1. Cu (copper) (#225), interstitial oxygen atom paired with a substitutional sulfur atom on the copper site, supercell size: 108 sites: RPBE on rescaled r2SCAN geometries (remark: not checked against measurements; only an order of magnitude, with no vibrational entropy) base-10 logarithm of the mass-action constant for pair formation at 100 °C (dilute solution, concentrations per host atom) 4.4, base-10 logarithm of the mass-action constant for pair formation at 400 °C (dilute solution, concentrations per host atom) 2.9
2. CuAl2 (I4/mcm), Ti-O pair (Ti on Al's site and interstitial O), θ phase structure, 96-site supercell: RPBE on rescaled r2SCAN geometries (remark: not checked against measurements; the interaction reaches far, so further shells and periodic images may matter; only an order of magnitude, with no vibrational entropy) base-10 logarithm of the mass-action constant for pair formation at 100 °C (dilute solution, concentrations per host atom) 2.1, base-10 logarithm of the mass-action constant for pair formation at 400 °C (dilute solution, concentrations per host atom) 1.6